{"compound": "kesterite copper zinc germanium sulfide", "space_group": "#82", "system": "temperature: 300", "method": "r2SCAN", "maximum directional lattice thermal conductivity at 300 K from the Boltzmann transport equation with r2SCAN [W/m·K]": 8.25, "isotropic average of the lattice thermal conductivity tensor at 300 K without isotopic disorder (phonon Boltzmann equation, r2SCAN meta-GGA) [W/m·K]": 8.32, "four-phonon scattering fraction for heat-carrying modes at 300 K from the Boltzmann transport equation with r2SCAN [%]": 12.1, "Λ_50 at 300 K (phonon BTE, r2SCAN) [nm]": 155.1, "r2SCAN phonon thermal conductivity in the a direction at 300 K from Boltzmann transport theory [W/m·K]": 8.24, "lattice thermal conductivity along the b axis at 300 K (BTE, r2SCAN) [W/m·K]": 8.24}
{"compound": "Nb2 Ni1 Si2", "space_group": "#12", "system": "spin-orbit: if heavy", "method": "r²SCAN with the coupling to phonons", "Sommerfeld coefficient γ (r2SCAN, SOC-corrected where applicable) [mJ/(mol K²)]": 1.90}
{"compound": "B3 Co1 Mn1", "space_group": "#63", "system": "element: B", "method": "r²SCAN, with a core hole", "mean B 1s core-level binding energy from core-hole calculations [eV]": 187.95, "largest B 1s core-level shift between any two sites [eV]": 0.12}
{"compound": "Zr2CuSi4", "space_group": "Cmcm", "system": "(061) surface", "method": "r²SCAN+rVV10", "surface formation energy [J m-2]": 1.9}
{"compound": "Y2MgSe4", "space_group": "Fd-3m", "method": "Boltzmann equation in r²SCAN", "r2SCAN BTE coherent share of κ_lat at 300 K [%]": 3.17, "ratio of κ_L in the most conductive direction to that in the least conductive at 300 K (Boltzmann transport, r²SCAN)": 1.00, "minimum principal component of κ_ph(300 K) from the BTE at the r²SCAN level [W/m·K]": 5.96, "mean ratio of phonon line width to phonon frequency at 300 K (DFT-BTE, r2SCAN) [%]": 1.05, "average κ_L (r2SCAN, 300 K) [W/m·K]": 5.96}
{"compound": "Be1 Li2 S4 Si1", "space_group": "#7", "method": "r2SCAN", "ΔH_f [eV atom⁻¹]": -1.2}
{"compound": "(102)-oriented Pt6 Si5 surface", "space_group": "#11", "method": "r2SCAN", "work function [eV]": 5.0}
{"compound": "(023)-oriented Sc3 Se1 surface", "space_group": "#63", "method": "r2SCAN", "work function [eV]": 3.5}
{"compound": "Sr3ZnGa", "space_group": "Cmcm", "method": "r²SCAN+rVV10", "ω_p,mid/ω_p,max (principal values)": 0.88, "solar absorptivity of a planar surface [%]": 36, "light transmittance τ_v of a layer of thickness 10 nm under daylight illumination [%]": 43, "plasmonic figure of merit −ε′/ε″ at 633 nm": 0.77, "optical reflectivity at a wavelength of 633 nm [%]": 64, "polarization contrast in reflectance at 633 nm [points]": 4}
{"compound": "Ca2 Co1 O6 Ta1", "space_group": "#11", "method": "PBEsol", "average volume per atom [Å³/atom]": 11}
{"compound": "(100)-oriented rocksalt scandium phosphide surface", "space_group": "#225", "method": "r2SCAN", "work function [eV]": 4.4}
{"compound": "1T-Li2NiO2", "method": "r²SCAN+U", "shear modulus [GPa]": 83, "Young's modulus (Y) [GPa]": 206}